Computed values

| Crystal | Space group | Case | Functional | Remark | Result | measured |
|---|---|---|---|---|---|---|
| LaSbS2Br2 | P21/c, #14 | H_i defect | HSE06 | - | transition level ε(1+/1-) measured from the VBM 1.79 eV; transition level ε(1+/1-) measured down from the CBM 1.20 eV | - |
| zircon-type hafnium orthosilicate | - | (P_Si–Y_Hf) defect complex | HSE06 | some electrons of P_Si–Y_Hf(-4) may be the host's own; P_Si–Y_Hf(-4) may not be converged | transition level ε(2-/4-) measured from the VBM 6.81 eV; transition level ε(2-/4-) measured down from the CBM 0.43 eV | - |
| ordered Sb2Se1.5S1.5 | Pmc21, #26 | F_S defect, 2b site (0.5, 0.45, 0.27) | r2SCAN+rVV10 with HSE06 band edges | - | transition level ε(1+/1-) measured from the VBM 1.25 eV; transition level ε(1+/1-) measured down from the CBM 0.24 eV | - |
| ordered Hf0.5Zr0.5O2 | Pc, #7 | (Mg_Hf–Si_Hf) defect complex, ordered alloy | r2SCAN | some electrons of Mg_Hf–Si_Hf(-4) may be the host's own; Mg_Hf–Si_Hf(-4) may not be converged | transition level ε(2-/4-) measured from the VBM 4.47 eV | - |
| Ta2O3(TeO3)2 | P21/c, #14 | V_O defect, on the 4e position, fractional coordinates 0.28, 0.07, 0.91 | DD-RSH-CAM | further charges may be stable | transition level ε(2+/0) measured from the VBM 3.61 eV; transition level ε(2+/0) measured down from the CBM 2.25 eV | - |
| hexagonal gallium(III) nitride | - | Mn_Ga defect | HSE06 | - | transition level ε(2+/1+) measured from the VBM 0.44 eV; transition level ε(2+/1+) measured down from the CBM 2.76 eV; transition level ε(1+/0) measured from the VBM 0.86 eV; transition level ε(1+/0) measured down from the CBM 2.34 eV; transition level ε(0/1-) measured from the VBM 1.60 eV; transition level ε(0/1-) measured down from the CBM 1.60 eV | GaN (P63mc): defect level above the valence band 1.8 eV (for Mn, acceptor ionization energy), defect level below the conduction band 1.9 eV (film, for Mn, acceptor, optical absorption threshold) |
| 3R-gallium(II) selenide | - | P_Se defect, position 3a, x/a = 0, y/b = 0, z/c = 0.48 | r2SCAN+rVV10 with HSE06 band edges | - | transition level ε(0/1-) measured from the VBM 0.06 eV; transition level ε(0/1-) measured down from the CBM 1.78 eV | - |
| monoclinic gallia | - | (N_O–Zr_Ga) defect complex | HSE06 | N_O–Zr_Ga(+5) may not be converged; the host may rearrange around N_O–Zr_Ga(+5) | transition level ε(5+/2+) measured from the VBM 0.47 eV; transition level ε(5+/2+) measured down from the CBM 3.72 eV | - |